Calculated properties

## Cu6SnO8 [Fm-3m, #225], 6 GPa
WC results
electronic DOS in a window of about ±0.4 eV centered on the Fermi energy: 0.426 states/eV per atom

## ScMn2Al5 [I4/mmm], +1.6% biaxial strain in the (001) plane
LDA results
electronic DOS in a window of about ±0.4 eV centered on the Fermi energy: 0.512 states/eV per atom
highest spin moment of any atom: 2.310 μB

## ZrCrSi4C6 [Pmm2, #25], uniaxially strained by -3% along [001], zero transverse strain
GGA-PBEsol results
electronic DOS in a window of about ±0.4 eV centered on the Fermi energy: 0.248 states/eV per atom
highest spin moment of any atom: 0.000 μB
total energy per atom referenced to zero strain: 10.71 meV atom⁻¹
uniaxial tensile stress (negative in compression): -10.23 GPa

## RuZr5N5 [C2/m, #12]
LAK results
electronic DOS in a window of about ±0.4 eV centered on the Fermi energy: 0.510 states/eV per atom

## InAl3As4 [P2/c, #13]
GGA-PBEsol results
electronic DOS in a window of about ±0.4 eV centered on the Fermi energy: 0.427 states/eV per atom
total-energy difference E − E(ordered I4/mmm): -18.72 meV atom⁻¹

## ZrSnPt3Se10 [P3m1, #156]
rVV10 results
electronic DOS in a window of about ±0.4 eV centered on the Fermi energy: 0.225 states/eV per atom

## Ca7Bi3O2 [I4/mmm]
MS-PBEl results
electronic DOS in a window of about ±0.4 eV centered on the Fermi energy: 0.386 states/eV per atom

## Ti3W3Al2C4 [P3m1, #156], uniaxial strain ε = -0.8% along [0001]
r²SCAN results
electronic DOS in a window of about ±0.4 eV centered on the Fermi energy: 0.366 states/eV per atom
total energy per atom referenced to zero strain: 0.805 meV atom⁻¹
uniaxial tensile stress (negative in compression): -2.581 GPa